Simulation summary

According to PBEsol, Al vacancy hopping along the symmetric Σ3 (111)[1-10] tilt boundary in CsCl-structure NiAl (remark: not checked against measurements) has an E_seg relative to the same defect in bulk NiAl (negative = bound) of -0.19 eV.